First-principles data

r²SCAN on r²SCAN+rVV10 geometries gives a surface O atom (bonded to 3 Zn, and to In of the adsorbate; 0.1 Å below the adsorbate-free surface's top heavy atom) beside the adsorbed product of the step O-H* + In(acac)3 → O-In(acac)2* + Hacac on hydroxylated wurtzite ZnO(0001), with 5.6 bridging OH per nm² (coverage 0.92 per nm²) (remark: the slab has an unscreened polarization field; the product may have lower forms) a Bader charge on O in the ground state of -1.25 e and an atoms-in-molecules (AIM) charge on O with the core vacancy present and its charge counted of -0.80 e.

r²SCAN+rVV10 predicts that an AbC CaB-derived ZrSSe/HfSe$_{2}$ bilayer with the upper ZrSSe layer translated by 7/12 of the long diagonal, S-Zr-Se from the bottom (sites lettered from the bottom, anions in capitals, strained to a common lattice, AbC AbC is at 1/3) (remark: not checked against measurements) has an E$_{rel}$ (reference: AbC AbC stacking) of 26.39 meV per unit cell, an interlayer distance between facing atomic planes of 3.221 Å and a dipole potential step (upper vacuum relative to lower vacuum) of -110.1 mV.

PBE0-D3(BJ)/SMD//B3LYP-D4 gives the aqueous cleavage of the Si-O bond of Si(OH)2F-OH by HF2⁻ with NH4⁺ (3 further explicit waters, etchant at 1 mol/L, its parts already together, associative path) (remark: this method missed its lab check; the change with temperature is unreliable) a log10 of the per-bond transition state theory rate in s⁻¹ at 80 °C with 1 M preformed etchant complex of 6.5.

r²SCAN ΔSCF on r²SCAN+rVV10 geometries predicts that a surface Hf atom (bonded to 6 O, and to O of the adsorbate; 1.8 Å below the adsorbate-free surface's top heavy atom) beside intact adsorbed COS on (-111)-oriented monoclinic HfO$_{2}$ after surface hydroxylation (2.3 × 10¹⁴ terminal and 2.3 × 10¹⁴ bridging OH groups/cm²) (coverage 0.76 per nm²) (remark: its lab check passed, but had no case like this; at best metastable, as a reacted form is lower; less sure for a transition metal in a compound) has a XPS chemical shift of Hf 4f7/2 from the substrate component of 0.27 eV, a ΔBE_initial(Hf 4f7/2) vs. substrate peak of 0.22 eV and a Hf 4f7/2 core-level shift from the substrate line (final-state part only) of 0.05 eV.

r2SCAN predicts that an O atom (bonded to 2 In and 2 Zn; 2.81 Å from the defect) at interstitial H (charge -1; as H on metal; nearest metals In at 1.8 Å, In at 1.8 Å, In at 3.2 Å, In at 3.5 Å and In at 3.6 Å) in amorphous indium zinc oxide with an atomic In:Zn ratio of 2:1 (remark: such values missed their lab check; a learned potential made the glass; usually not the lowest form at this charge; includes a lasting rearrangement of the glass) has a nuclear quadrupole coupling constant C_Q of ¹⁷O of 3.77 MHz and a quadrupolar asymmetry parameter η$_{Q}$ of 0.70.

DD-PBE0 on HSE06 geometries gives Au on Si's site in zinc-blende SiGe (F-43m) (an ordered alloy, charge +1, spin 1, about C1 symmetry, nucleus: Si with 4 Ge at 2.38 to 2.41 Å, 3.96 Å from the atom with the most spin, mean of 2 alike) (remark: the ground state is unsure; the isotropic part lacks core polarization) an A$_{iso}$(²⁹Si) of -4.94 MHz and a silicon-29 dipolar hyperfine coupling constant (A∥ − A$_{iso}$)/2 of -2.06 MHz.

r2SCAN predicts that F migration by the interstitial mechanism in MoN (Pnma) (remark: not checked against measurements; the small cell strains the saddle, raising its energy) has an E$_{m}$ in the (100) plane (w/o ZPE) of 2.13 eV and an E$_{m}$ in the (100) plane (incl. ZPE) of 2.11 eV.

LAK ΔSCF on r²SCAN geometries predicts that the nearest metal to an H on metal at an O vacancy holding two H (charge 0) in amorphous InGaZnO4 of low density (5.24 g/cm³) (remark: not checked against measurements; a learned potential made the glass; most sites include a lasting rearrangement of the glass) has a mean shift in Zn 2p core-electron binding energy (ΔCEBE) across 6 sites where the atom is zinc, measured from that element's average in the defect-free film of 0.03 eV, a minimum Zn 2p core-level shift (CLS) across 6 Zn sites, referenced to the mean Zn binding energy in the defect-free film of -0.27 eV, a shift in Zn 2p core-electron binding energy (ΔCEBE) from the Zn average of the film without defects, maximum of 6 zinc sites of 0.63 eV and a Zn 2p XPS BE shift variability between sites where the probed atom is Zn (1 SD, n = 6) of 0.33 eV.